Simulation summary

Rh2LiSb [Fm-3m]; r2SCAN+rVV10; formation energy from the elements: -0.61 eV/atom
Ni2TbB2C [I4/mmm]; r2SCAN; formation energy from the elements: -0.57 eV/atom
CuNb2CS2 [P3m1]; PBEsol; formation energy from the elements: -0.81 eV/atom
C3S2 [Cmce]; r2SCAN+rVV10; formation energy from the elements: 0.66 eV/atom
GaAu2Ca [Pnma]; r2SCAN; formation energy from the elements: -0.68 eV/atom
Sc2GeTe [R3m], without spin polarization; r2SCAN; formation energy from the elements: -1.11 eV/atom
Sn3TiCu8S12 [P1]; HSE06; formation energy from the elements: -0.54 eV/atom
Sn3Bi2Te6 [R-3m]; r2SCAN; formation energy from the elements: -0.27 eV/atom